Computed values

Compound	Symmetry	Case	Functional	Remark	Formation energy per atom [eV/atom]
SrGe2As2	R-3m	2D form, 1 layer	r²SCAN+rVV10	-	-0.34
Hf4GaSi	I422	-	WC	doubtful: it includes the strain energy of another functional's geometry	-0.59
MgY5Sc4	P4/mmm	-	SG4	doubtful: it includes the strain energy of another functional's geometry	0.03
Si2Se	Cmcm	-	LDA	-	-0.15
CrFe3Ir4	I4/mmm	-	PBEsol	doubtful	-0.10
SrInAlTe4	P4/nbm	-	TM	doubtful: it includes the strain energy of another functional's geometry	-0.81
FeRuCo6Ni6	Amm2	-	r2SCAN	-	0.01
SrEuAu2Zn4Ge2	Amm2	-	MACE-MPA-0 (machine-learned potential)	-	-0.48
YbPd4Pt	Cmmm	-	PBEsol	doubtful: two programs disagree under PBEsol	-0.47
Y3AgAl3Ge2	P-62m	-	r2SCAN	-	-0.69
ZrTiN	Pmmn	-	HSE06	doubtful: it includes the strain energy of another functional's geometry	-1.30
SrAl2Te4	P4/nbm	-	r2SCAN	-	-1.02